Formula	Space group	Method	Result
TiVAl2	I4/mmm	DFT (r2SCAN)	unscreened Drude plasma energy 3.78 eV; energy of the lowest-lying plasmon 17.08 eV; total solar absorptance of an opaque surface 45 %; luminous transmittance T_lum for a 10 nm thin film 21 %; width of the energy range where the principal components of Re ε differ in sign 0.00 eV; average interband dielectric loss factor ε″ over the 800–2500 nm band 28
Ta5Rh4Ir	P4/mmm	DFT (r2SCAN)	unscreened Drude plasma energy 7.04 eV; unscreened plasma energy (minimum over polarisation directions) 6.59 eV; total solar absorptance of an opaque surface 37 %; luminous transmittance T_lum for a 10 nm thin film 16 %; width of the energy range where the principal components of Re ε differ in sign 0.00 eV; average interband dielectric loss factor ε″ over the 800–2500 nm band 19
Ag4Zn8In	Pmm2	DFT (r2SCAN)	unscreened Drude plasma energy 6.84 eV; unscreened plasma energy (minimum over polarisation directions) 5.73 eV; energy of the lowest-lying plasmon 10.63 eV; LSPR quality factor −ε′/ε″ (λ = 633 nm) 0.81; total solar absorptance of an opaque surface 21 %; luminous transmittance T_lum for a 10 nm thin film 19 %
Y3Rh4In	R-3m	DFT (r2SCAN)	unscreened Drude plasma energy 3.76 eV; energy of the lowest-lying plasmon 11.85 eV; LSPR quality factor −ε′/ε″ (λ = 633 nm) 0.27; total solar absorptance of an opaque surface 43 %; luminous transmittance T_lum for a 10 nm thin film 40 %; width of the energy range where the principal components of Re ε differ in sign 0.00 eV
Ba2IrN	I-42d	r2SCAN+rVV10	unscreened Drude plasma energy 3.42 eV; unscreened plasma energy (minimum over polarisation directions) 1.75 eV; energy of the lowest-lying plasmon 10.10 eV; LSPR quality factor −ε′/ε″ (λ = 633 nm) 0.06; total solar absorptance of an opaque surface 53 %; luminous transmittance T_lum for a 10 nm thin film 49 %
Sr2MgIn7	P-4m2	DFT (r2SCAN)	unscreened Drude plasma energy 4.14 eV; unscreened plasma energy (minimum over polarisation directions) 2.33 eV; energy of the lowest-lying plasmon 11.02 eV; LSPR quality factor −ε′/ε″ (λ = 633 nm) 0.11; total solar absorptance of an opaque surface 39 %; luminous transmittance T_lum for a 10 nm thin film 17 %
Mg4PdGa	C2/c	DFT (r2SCAN)	unscreened Drude plasma energy 5.01 eV; unscreened plasma energy (minimum over polarisation directions) 4.34 eV; energy of the lowest-lying plasmon 11.00 eV; LSPR quality factor −ε′/ε″ (λ = 633 nm) 0.97; total solar absorptance of an opaque surface 24 %; luminous transmittance T_lum for a 10 nm thin film 23 %
MgAu4Al3	I4/mmm	DFT (r2SCAN)	unscreened Drude plasma energy 8.02 eV; unscreened plasma energy (minimum over polarisation directions) 7.80 eV; energy of the lowest-lying plasmon 15.65 eV; LSPR quality factor −ε′/ε″ (λ = 633 nm) 1.3; total solar absorptance of an opaque surface 17 %; luminous transmittance T_lum for a 10 nm thin film 17 %